antiperovskite Mn3CuN (space group Pm-3m) / r2SCAN+DMFT at 600 K with a fixed double counting / relative change in resistivity for a tenfold reduction in the assumed scattering rate: 1 % / thermoelectric power factor S²σ of the paramagnetic phase at 600 K from DMFT: 0.0 μW/(cm K²) / DMFT electronic thermal conductivity κ_e at 600 K: 6.45 W/(m K)
MnPd4 (space group I4/m), double counting: fixed, bands: pbesol, kelvin: 600 / PBEsol+DMFT at 600 K with a fixed double counting / relative change in resistivity for a tenfold reduction in the assumed scattering rate: 74 %
MnCoGa intermetallic (space group I4mm) / r2SCAN+DMFT at 600 K with a fixed double counting / relative change in resistivity for a tenfold reduction in the assumed scattering rate: 8 % / thermoelectric power factor S²σ of the paramagnetic phase at 600 K from DMFT: 1.5 μW/(cm K²) / DMFT electronic thermal conductivity κ_e at 600 K: 8.11 W/(m K)
Fe₇Pt₆ intermetallic (space group R-3m) / r2SCAN+DMFT at 600 K with a fixed double counting / relative change in resistivity for a tenfold reduction in the assumed scattering rate: 5 % / thermoelectric power factor S²σ of the paramagnetic phase at 600 K from DMFT: 0.0 μW/(cm K²) / electronic thermal conductivity κ_e in the paramagnetic state at 600 K from DMFT: 15.9 W/(m K)
Mn₂Co₃Al intermetallic (space group P-3m1), double counting: fixed, bands: r2scan, kelvin: 600 / r2SCAN+DMFT at 600 K with a fixed double counting / relative change in resistivity for a tenfold reduction in the assumed scattering rate: 3 % / thermoelectric power factor S²σ of the paramagnetic phase at 600 K from DMFT: 0.7 μW/(cm K²) / electronic thermal conductivity κ_e in the paramagnetic state at 600 K from DMFT: 8.4 W/(m K)
Fe₃Rh intermetallic (space group P4/mmm), j: 1.1, double counting: fixed, bands: r2scan, kelvin: 600 / r2SCAN+DMFT at 600 K with J = 1.1 eV and a fixed double counting / relative change in resistivity for a tenfold reduction in the assumed scattering rate: 6 % / thermoelectric power factor S²σ of the paramagnetic phase at 600 K from DMFT: 0.0 μW/(cm K²) / electronic thermal conductivity κ_e in the paramagnetic state at 600 K from DMFT: 15.2 W/(m K)
manganese antimonide (MnSb₃) (space group Im-3), j: 0.3, double counting: fixed, bands: r2scan, kelvin: 600 / r2SCAN+DMFT at 600 K with J = 0.3 eV and a fixed double counting / relative change in resistivity for a tenfold reduction in the assumed scattering rate: 9 % / thermoelectric power factor S²σ of the paramagnetic phase at 600 K from DMFT: 0.1 μW/(cm K²) / electronic thermal conductivity κ_e in the paramagnetic state at 600 K from DMFT: 2.8 W/(m K)
CaDy3Mn4Si4 (space group P4mm) / r2SCAN+DMFT at 600 K with a fixed double counting / relative change in resistivity for a tenfold reduction in the assumed scattering rate: 3 % / thermoelectric power factor S²σ of the paramagnetic phase at 600 K from DMFT: 0.1 μW/(cm K²) / electronic thermal conductivity κ_e in the paramagnetic state at 600 K from DMFT: 5.7 W/(m K)